DFT results

compound & symmetry & method & result \\
\hline
monoclinic Cu$_3$Ag$_2$Al$_2$ & #12 & r²SCAN & real part of the dielectric function at 633 nm -8.0; ε$_2$ at 633 nm 11 \\
rhombohedral CuAl$_2$Cr$_3$Se$_8$ & #160 & r²SCAN & ⟨μ$_{spin}$(Cr)⟩ including induced moments 3 μ_B \\
tetragonal La$_5$Pd$_2$Ge & #140 & r²SCAN & magnetic moment per atom 0.05 Bohr magnetons per atom \\
RaB4S7 & Pmn21 & r²SCAN & shortest B–S bond length 1.88 angstrom; shortest Ra–S bond length 3.28 angstrom \\